DFT results

Ge7Si (space group Cmm2) by PBE → calculated E_LUMO − E_HOMO 0.000 eV
O5 Ta2 (space group Cmmm), oxygen-site phosphorus (site 1 of 3), 20% P by HSE03 → calculated E_LUMO − E_HOMO 0.412 eV, net magnetic moment of the simulation cell (spin only) 0.998 Bohr magnetons, maximum local spin moment 0.367 Bohr magnetons
As6 Ga8 P1 Sb1 (space group Pmm2), neutral antisite phosphorus on the gallium sublattice (next to 3 As and 1 P), 32-atom cell by PBEsol → calculated E_LUMO − E_HOMO 0.000 eV
Ga1 In2 N3 (space group C2/m), neutral indium vacancy, under +2.25% of biaxial strain in the (10-10) plane ({211} on the underlying cubic axes), 24-atom cell by PBEsol → calculated E_LUMO − E_HOMO 0.000 eV
ordered GeS1.75Se0.25 (space group R3m), neutral germanium vacancy (next to 6 S), 24-atom cell by r2SCAN (remark: doubtful: the moment doesn't fit the electron count, so bands are partly filled on this k-mesh) → calculated E_LUMO − E_HOMO 0.000 eV
Cd1 Hg1 S1 Te1 (space group R3m) by PBEsol → calculated E_LUMO − E_HOMO 0.000 eV, calculated largest gap near E_F 0.228 eV
Ti4GeC3 (space group P-43m), As substituting for Ge, 1 in 4 by PBE → calculated E_LUMO − E_HOMO 0.000 eV
CuPt-ordered In0.5Ga0.5Sb, neutral antisite antimony on the indium sublattice, 28-atom cell by PBE → calculated E_LUMO − E_HOMO 0.000 eV
Ag2 Ga1 In1 Se4 (space group I-4), neutral antisite indium on the silver sublattice (site 2 of 2), 32-atom cell by PBEsol → calculated E_LUMO − E_HOMO 0.000 eV
In3GaN4 (space group Pm), neutral In-on-Ga antisite, 32-atom cell by PBEsol+D3(BJ) → calculated E_LUMO − E_HOMO 0.000 eV
Al1 In5 N6 (space group P3m1) by PBE+D3(BJ) → calculated E_LUMO − E_HOMO 0.072 eV
ordered SnS1.5Se0.5 (space group P3m1), selenium-site phosphorus (site 2 of 2), 16.7% P by r2SCANh → calculated E_LUMO − E_HOMO 0.000 eV
Sb2 Se1 Te2 (space group P1) by LDA → calculated E_LUMO − E_HOMO 0.123 eV
Al1 As5 Ga3 In1 (space group Cm), neutral interstitial gallium, 30-atom cell by r2SCAN0 → calculated E_LUMO − E_HOMO 0.000 eV
CaMgSi (space group Pnma) by optB88-vdW → calculated E_LUMO − E_HOMO 0.000 eV
Al1 As1 Ga2 P2 (space group P3m1), neutral phosphorus vacancy (next to 1 Al and 3 Ga), 24-atom cell by PBEsol (remark: doubtful: the moment doesn't fit the electron count, so bands are partly filled on this k-mesh) → calculated E_LUMO − E_HOMO 0.000 eV